Simulation summary

the reaction Ru(dmpd)2(g) + 7/3 H2O(g) → Ru(s) + 11/6 Hdmpd(g) + 7/6 CO2(g) + 7/3 H2(g) (Hdmpd: 2,4-dimethyl-1,3-pentadiene, dmpd: 2,4-dimethylpentadienyl) was studied in ωB97M(2) with measured sublimation enthalpies (remark: the same calculation in ωB97M-V missed its lab check), where its 298 K reaction enthalpy equals 0.43 eV.

the reaction 1/2 [Cu(Me-amd)]2(g) + 1/4 O2(g) → Cu(s) + 2/3 HMe-amd(g) + 1/3 CH3NC(CH3)NCO(g) + 1/6 H2O(g) (HMe-amd: N,N'-dimethylacetamidine, Me-amd: N,N'-dimethylacetamidinate) was studied in ωB97M-V with measured sublimation enthalpies (remark: this method missed its lab check), where its 298 K reaction enthalpy equals -1.26 eV.

Within ωB97M(2) with measured sublimation enthalpies, solid tungsten formation via WBr₅(g) + 5/4 N₂H₄(g) → W(s) + 5/4 N₂(g) + 5 HBr(g) (remark: the same calculation in ωB97M-V missed its lab check) is found to have a 298 K reaction enthalpy of -0.50 eV.